CmO2 (space group Fm-3m), Cl substituting for O, 1 in 16
functional: r2SCAN
net μ_spin per cell: 49 μ_B
maximum local spin moment: 6.042 μ_B

EuAl2Ge2 (space group P-3m1), neutral Ge-on-Al antisite, 30-atom cell, from the pure elements
functional: r2SCAN
remark: doubtful: it includes the strain energy of another functional's geometry
formation energy E_f: 1.02 eV

Zr2Hf4SeS (space group Amm2)
functional: PBEsol
atomic volume: 19.0 Å³ per atom

trigonal ordered Ag2Al0.5Ga0.5 (space group P321, #150)
functional: HSE12s
remark: doubtful: it includes the strain energy of another functional's geometry
E_mix (ref. Ag2Al and Ag2Ga, both P-62m): 0.628 meV atom⁻¹

tetragonal Rh3YP (space group I4mm, #107)
functional: PBEsol
bulk modulus B0: 188 GPa

MnBaN3, (100)-cut slab, about 8 Å thick (on the ordered crystal's own axes)
functional: HSE06
work function Φ: 3.68 eV

triclinic PdTa5 (space group P-1, #2)
functional: r2SCAN
length of lattice vector a: 3.349 Å
lattice constant b: 5.432 Å
unit-cell edge length c: 6.399 Å
theoretical density: 16.01 g/cm^3
average nearest-neighbor distance: 2.816 Å
average distance between Pd and its 14 nearest neighbours: 3.024 Å

wurtzite BeO (space group P63mc), P substituting for O, 1 in 36
functional: MACE-MPA-0+D3(BJ) (machine-learned potential)
substitutional energy: 10.36 eV

CoPd2 (space group Immm), (001) surface, 4.0 Å film
functional: BLYP
near-Fermi-level density of states (DOS, window half-width ≈ 0.2 eV): 1.619 states/eV per atom
spin polarization ratio near the Fermi energy: -79.01 %
maximum local spin moment: 2.020 μ_B

SbFeO2F2 (space group C2/c), Hf substituting for Sb, 1 in 6
functional: r2SCAN
remark: doubtful
net μ_spin per cell: 0.000 μ_B
maximum local spin moment: 4.064 μ_B

rhombohedral LaRbS2 (11-20) (space group R-3m, #166), 4.3 Å film
functional: GW (G₀W₀@r2SCAN)
remark: doubtful
calculated direct band gap: 5.493 eV

trigonal HgGeSe (11-20) (space group P3m1, #156), 3.9 Å film
functional: PBEsol
γ_surf: 0.26 J/m^2

InAlPSb (space group P3m1), (11-20) surface, 4.2 Å film
functional: PET-MAD-S 1.6 (machine-learned potential)
γ_surf: 0.49 J/m^2

tetragonal IrV2Ti2 (101) (space group I4/mmm, #139), 11.9 Å film
functional: BLYP
calculated bandgap energy: 0.00 eV

tetragonal CrNb4N5 (001) (space group I4/m, #87), 8.6 Å film
functional: r2SCAN
magnetic moment per atom: 0.32 μ_B/atom

triclinic MoNa4N2O2 (space group P-1, #2), Cl(O) defect (4-fold site), 1 in 8
functional: HSE06
substitutional energy: 2.44 eV